* Y4Ni2ZnGa (R-3m): DFT (r2SCAN) bulk modulus 78 GPa
* rhombohedral CoRuZr2 (R-3m, No. 166): DFT (PBEsol) (remark: not the ground state) net moment 0.00 μB per atom
* CoCuAuNi2 (P4mm), -1.6% biaxial strain in the (001) plane: hybrid DFT (HSE06) (remark: doubtful: the cell isn't fully relaxed) volume 13.1 Å³ per atom
* tetragonal NiPtFe2N (P4/mmm, No. 123), 10 GPa: M06-SX largest spin moment on one atom 3.296 μB
* GaAlS2 (P-6m2): HSE06+D3 calculated smallest direct gap 3.279 eV, shear modulus (Hill average) 17.12 GPa, Young's modulus (Hill average) 42.48 GPa, elastic constant C11 115.5 GPa, elastic constant C12 28.46 GPa, elastic constant C13 4.76 GPa
* monoclinic Zn2Mg2CdSeTe4 (Cm, No. 8): hybrid DFT (HSE06) calculated band gap 1.72 eV
* Cu2MoSe4 (Aem2): r2SCAN+rVV10 volume 22.1 Å³ per atom
* tetragonal Al2Ga5Sb7 (I-4m2, No. 119), ε = +2.4% along [001], all other strain components zero: r2SCAN-L calculated band gap 0.41 eV
* orthorhombic Be2AsN3 (Cmc2_1, No. 36), in the unit cell of Be2PN3: DD-RSH-CAM calculated smallest direct gap 6.310 eV
* tetragonal AlCuTe2 (I-42d, No. 122): DFT (PBEsol) mean electron mass 0.10 electron masses
* monoclinic Mo2NbO8 (C2/m, No. 12): MACE-MPA-0 (machine-learned potential) bulk modulus 33 GPa
* LaYO3 (P-6m2), -1.6% biaxial strain in the (0001) plane: hybrid DFT (HSE06) lattice constant a 6.038 Å, lattice constant c 3.151 Å, density 4.603 g/cm³, mean distance to the nearest neighbour 2.316 Å, shortest distance from Y to its first shell of neighbours 2.293 Å, longest distance from Y to its first shell of neighbours 2.293 Å
* LuNiC2 (P4/nmm): DFT (PBEsol) energy of formation -0.34 eV per atom
* tetragonal Cu4Ni5Co (P4/mmm, No. 123): MS1 largest spin moment on one atom 1.935 μB
* tetragonal IrTi2Si2 (P4/mbm, No. 127): DFT (PBEsol) elastic constant C33 272.2 GPa, elastic constant C44 127.0 GPa, Poisson's ratio (Hill average) 0.236, longitudinal speed of sound in a polycrystal 6.746 km/s, transverse speed of sound in a polycrystal 3.964 km/s, elastic Debye temperature 538.0 K
* rhombohedral Zn3HgBe3Te7 (R3m, No. 160): SevenNet-0 (machine-learned potential) volume 27.3 Å³ per atom
* orthorhombic Mg2Cd3S4Se (Imm2, No. 44): SOGGA mean electron mass 0.28 electron masses
* tetragonal Cu2Pt5Nb (I4/mmm, No. 139): PET-OMAD-S (machine-learned potential) energy of formation -0.43 eV per atom
* hexagonal GaNb2Si (P6_3/mmc, No. 194): DFT (PBEsol) density of states within about 0.2 eV of the Fermi level 0.609 states/eV per atom
* C7H6N4S (P-1), at 0.5 GPa: PET-OMat-S+D3(BJ) (machine-learned potential) lowest optical phonon at the zone centre (negative if imaginary) 48.14 cm⁻¹
* rhombohedral Al3InBP5 (R3m, No. 160): PET-MAD-S 1.6 (machine-learned potential) bulk modulus 85 GPa
* trigonal V3WS2Se6 (P3m1, No. 156): r2SCAN+rVV10 volume 19.9 Å³ per atom
* tetragonal AlGa2Fe5 (I4/mmm, No. 139), ferromagnetic order: rMS-RPBEl (remark: doubtful: it relaxed to a cell whose proportions differ from the given one's by over 8%) density of states within about 0.2 eV of the Fermi level 0.695 states/eV per atom, spin polarisation near the Fermi level -45.94 %, largest spin moment on one atom 2.540 μB
* CrP2Se6 (R3), +3% biaxial strain in the (0001) plane: rev-vdW-DF2 density of states within about 0.2 eV of the Fermi level 0.482 states/eV per atom, spin polarisation near the Fermi level 95.21 %, largest spin moment on one atom 2.404 μB, energy relative to the unstrained cell 9.839 meV/atom, mean in-plane stress, positive in tension 2.093 GPa
* spinel CdGa2O4 (Fd-3m), at 4 GPa: DFT (r2SCAN) volume 11.3 Å³ per atom
* Co5GaAl4 (P4/mmm): hybrid DFT (HSE06) bulk modulus 205 GPa
* rhombohedral Cu6S3Se2Te (R3m, No. 160): MACE-MPA-0 (machine-learned potential) bulk modulus 65 GPa
* Li3CrH6 (C2/m): HSEsol (remark: doubtful) mean electron mass 0.97 electron masses
* orthorhombic Al6Co6Ti (Immm, No. 71): EAM (force field) (remark: without LO-TO splitting) top optical phonon 347 cm⁻¹
* Sr6TaSe8 (Fm-3m): DFT (PBEsol) energy of formation -1.71 eV per atom
* orthorhombic TiBaO3, under +4.5% shear between [010] and [100]: DFT (PBEsol) (remark: doubtful) hole mass (harmonic mean over directions) 1.204 m_e
* tetragonal Hg2Pb3S4Se (I-4m2, No. 119), in the unit cell of Cd3Hg2S4Se: DFT (PBEsol) (remark: doubtful) mean electron mass 0.45 electron masses